First-principles data

crystal, space group, theory, remark, bulk modulus K [GPa]
tin platinum selenide (SnPt2Se6), P-3m1, HSE06+D3(BJ), -, 58
B7N5P2, I-4m2, MACE-MPA-0 (machine-learned potential), doubtful: it relaxed to a cell whose proportions differ from the given one's by over 8%, 292
Mg2PtAg intermetallic, Fm-3m, r2SCAN, -, 101
MgLaAu2Zn2 intermetallic, P-3m1, PBEsol, -, 86
ordered Rb0.5Cs0.25K0.25AgTe, C2/m, PBEsol, -, 27
calcium indium vanadium fluoride (CaInVF6), P312, PBEsol, -, 32
ordered Ta0.5Nb0.5N, P-62m, PET-OMAD-S (machine-learned potential), -, 308
LiOsF6, P312, PBEsol, -, 27